{"compound": "Li4Sb4Sr3", "space_group": "No. 71", "method": "r2SCAN+rVV10", "resistivity × MFP, worst axis [×10⁻¹⁶ Ω m²]": 958}
{"compound": "CaZn11Al", "space_group": "C2/m", "method": "DFT-r2SCAN", "C44 [GPa]": 72.3, "C55 [GPa]": 57.7, "C66 [GPa]": 57.9, "C15 [GPa]": -0.9, "C25 [GPa]": -0.1, "C35 [GPa]": 0.4}
{"compound": "GeLa6Ni2", "space_group": "No. 71", "method": "DFT-r2SCAN", "shortest Ni–Ni bond length [angstrom]": 2.65, "La–Ni nearest-neighbor distance [angstrom]": 2.84, "La–Ge nearest-neighbor distance [angstrom]": 3.08}
{"compound": "Ca6GeSn2", "space_group": "No. 189", "method": "DFT-r2SCAN", "germanium 4p occupation number per atom": 4.5, "occupied Ge 4p band center relative to the valence band maximum [eV]": -1.86}